DFT results

formula, functional, remark, Cahill–Pohl κ_min at room temperature [W/m·K], high-temperature limit of the Cahill-Pohl minimum thermal conductivity [W/m·K], longitudinal sound velocity [km/s], transverse sound velocity [km/s]
"glassy C:H (40 at.% H, density 2.467 g/cm³)", r²SCAN+rVV10, a learned potential made the glass; the glass is under strong stress, 2.1, 5.5, 13.7, 7.80
"glassy germanium-silicon-selenium (44 at.% Ge, 26 at.% Si and 30 at.% Se)", r²SCAN+rVV10, a learned potential made the glass; its conductivities tend to be high, 0.56, 0.59, 4.09, 2.38
glassy Al-Si-Zr-O (cation ratio Al:Si:Zr = 62:28:10), r²SCAN+rVV10, a learned potential made the glass, 1.2, 1.5, 6.73, 3.75
"glassy germanium-tellurium-sulfur (36 at.% Ge, 39 at.% Te and 25 at.% S)", r²SCAN+rVV10, a learned potential made the glass; its conductivities tend to be high, 0.30, 0.30, 2.51, 1.41